DFT results

Q: What does HSE06 give for HfCa2O4 [I4/mmm, #139]?
A: The calculated energy gap is 5.11 eV.